1. tetragonal IrRu5W2 (space group I4/mmm), neutral Ru antisite on the W site (RuW), 32-atom supercell, elemental reference states: HSE06 (remark: doubtful: it includes the strain energy of another functional's geometry) energy of formation 1.5 eV
2. triclinic C6Ta3Ti2W (space group P-1), neutral vacancy on the Ta sublattice (VTa) (site 2 of 2), 24-atom supercell, elemental reference states: LDA (remark: doubtful: it includes the strain energy of another functional's geometry) energy of formation 5.2 eV
3. trigonal AlN3ScY (space group P3m1), neutral vacancy on the Sc sublattice (VSc) (site 1 of 2), 48-atom supercell, elemental reference states: PBEsol (remark: doubtful) energy of formation 9.5 eV
4. orthorhombic Pb5S3SeTe (space group Imm2), neutral vacancy on the S sublattice (VS) (site 3 of 3), 30-atom supercell, elemental reference states: PBEsol energy of formation 2.2 eV
5. monoclinic GaN6Sc3Y2 (space group C2/m), neutral vacancy on the Sc sublattice (VSc) (site 1 of 2), 36-atom supercell, elemental reference states: MACE-MPA-0 (machine-learned potential) energy of formation 6.1 eV
6. TiPtSi (space group Pnma), neutral Pt vacancy, 24-atom cell, from the pure elements: r2SCAN+SOC (remark: doubtful: it includes the strain energy of another functional's geometry) energy of formation 2.9 eV
7. MgLa2Al (space group P4/mmm), neutral Mg-on-Al antisite, 32-atom cell, from the pure elements: PBEsol energy of formation 0.5 eV
8. tetragonal Ga3Ni4SiY2 (space group P-4m2), neutral vacancy on the Ga sublattice (VGa) (5-fold site), 30-atom supercell, elemental reference states: r2SCAN energy of formation 2.6 eV